Calculations on AuBaSn [Imm2] with PET-OMat-S (machine-learned potential) yield a bulk modulus of 41 GPa.
Calculations on BHf3Se3 [P21/m] with PBEsol yield a bulk modulus of 84 GPa.
Calculations on CoGaPtTi [I-4m2] with PBEsol yield a bulk modulus of 211 GPa.
Calculations on Cu3InO6Sc2 [C2/m] with MACE-MPA-0 (machine-learned potential) yield a bulk modulus of 126 GPa.
With PBEsol, we obtain for B2Mn2Y [I4/mmm] a bulk modulus of 115 GPa.
Calculations on Pd3Pt4Ru [I4/mmm] with MACE-MPA-0 (machine-learned potential) yield a bulk modulus of 221 GPa.
Calculations on Hf2S4Se2V [C2/m] with rVV10 yield a bulk modulus of 37 GPa.
Calculations on TiV2Ru [F-43m] with PET-OMAD-S (machine-learned potential) yield a bulk modulus of 195 GPa.
With PET-OMAD-S (machine-learned potential), we obtain for BaCaMo2O8 [I-4] a bulk modulus of 68 GPa.
Calculations on Pt2AgTe3 [P-3m1] with PBEsol yield a bulk modulus of 64 GPa.
Calculations on Ca2AsH [P4/nmm] with PBEsol yield a bulk modulus of 51 GPa.
Calculations on Ag2SiTe4Zn [I-4] with PET-OMat-S (machine-learned potential) yield a bulk modulus of 41 GPa.
Calculations on Ga2Rh3V [P4/mmm] with SevenNet-l3i5 (machine-learned potential) yield a bulk modulus of 198 GPa.
With SevenNet-0 (machine-learned potential), we obtain for LaPt3Rh2 [Cmmm] a bulk modulus of 164 GPa.
Calculations on Cu2Ni2Ru [R-3m] with PBEsol yield a bulk modulus of 219 GPa.
Calculations on C3N4Ti2W5 [P3m1] with HSE06 yield a bulk modulus of 365 GPa.
With SevenNet-l3i5 (machine-learned potential), we obtain for BCl2O3RbZn2 [R32] a bulk modulus of 30 GPa.
Calculations on Bi2In3Sr2 [C2/m] with PBEsol yield a bulk modulus of 36 GPa.
Calculations on CaYSe2 [P4/mmm] with MACE-MPA-0 (machine-learned potential) yield a bulk modulus of 62 GPa.
With PET-OMAD-S (machine-learned potential), we obtain for Cl5InK4 [I4/m] a bulk modulus of 19 GPa.
Calculations on ordered Zr0.5Ti0.5Pd [P4/mmm] with SevenNet-l3i5 (machine-learned potential) yield a bulk modulus of 148 GPa.
With MACE-MPA-0+D3(BJ) (machine-learned potential), we obtain for BaO6Ta2 [P-31m] a bulk modulus of 91 GPa.
Calculations on Sc3Al5Ir4Co2Ni2 [Pm] with SevenNet-0 (machine-learned potential) yield a bulk modulus of 198 GPa.
With MACE-MPA-0 (machine-learned potential), we obtain for FeMn5Ni8Pt2 [P-1] a bulk modulus of 156 GPa.
Calculations on Ca2Mg6Y [P6/mmm] with PBEsol yield a bulk modulus of 31 GPa.
With PET-OMAD-S (machine-learned potential), we obtain for TaNb4Ru5 [P4/m] a bulk modulus of 240 GPa.
With r2SCAN, we obtain for InNi6PdSbSn3 [Pmm2] a bulk modulus of 131 GPa.
With BEEF-vdW, we obtain for Cl4HgTi2 [C2/m] (remark: doubtful: it relaxed to a cell whose proportions differ from the given one's by over 8%) a bulk modulus of 14 GPa.
With PET-OMAD-S (machine-learned potential), we obtain for W2AlInO8 [Pmmm] a bulk modulus of 210 GPa.
With MACE-MPA-0 (machine-learned potential), we obtain for Ir4RuY5 [P4/mmm] a bulk modulus of 128 GPa.
With PET-OMat-S (machine-learned potential), we obtain for Al3Mn4 [I4/mmm] a bulk modulus of 157 GPa.
Calculations on CaGa4NiPd2 [R-3m] with r2SCAN yield a bulk modulus of 87 GPa.